Simulation summary

Compound, Case, Method, Remark, "Binding energy of occupied level 13 (counted from the highest, with levels of like energy grouped) [eV]", "Binding energy of occupied level 14 (counted from the highest, with levels of like energy grouped) [eV]", "Binding energy of occupied level 15 (counted from the highest, with levels of like energy grouped) [eV]", "Binding energy of occupied level 16 (counted from the highest, with levels of like energy grouped) [eV]", "Binding energy of occupied level 17 (counted from the highest, with levels of like energy grouped) [eV]"
gaseous MoBr5, name: molybdenum pentabromide, G0W0@ωB97X-D3(BJ)//ωB97X-D3(BJ), not checked against measurements, 13.4, 13.8, 23.8, 24.4, 25.3
gaseous Cr(CO)5(NH3), name: amminepentacarbonylchromium, G0W0@ωB97X-D3(BJ)//ωB97X-D3(BJ), not checked against measurements, 18.5, 19.1, 29.3, 33.5, 34.3